Computed values

## the reaction MoO(C2H5)Cl3* → MoOCl3* + C2H5* on Mo(110)
harmonic transition-state theory on optB88-vdW//rev-vdW-DF2 results
remark: the same calculation in rev-vdW-DF2 missed its lab check on barriers; only an estimate, as no saddle converged
log10 of the forward rate constant in s⁻¹ at 200 °C: 9.3
log10 of the forward rate constant in s⁻¹ at 300 °C: 9.9
log10 of the forward rate constant in s⁻¹ at 400 °C: 10.3
log10 of the reverse rate constant in s⁻¹ at 300 °C, per site at unit coverages: 0.9

## reaction Al(Me-amd)* → Al* + Me-amd* on Ru(10-11), Me-amd: N,N'-dimethylacetamidinate
harmonic transition-state theory on rev-vdW-DF2 results
remark: this method missed its lab check on barriers
log10 of the forward rate constant in s⁻¹ at 200 °C: 5.5
log10 of the forward rate constant in s⁻¹ at 300 °C: 7.0
log10 of the forward rate constant in s⁻¹ at 400 °C: 8.1
log10 of the reverse rate constant in s⁻¹ at 300 °C, per site at unit coverages: 5.2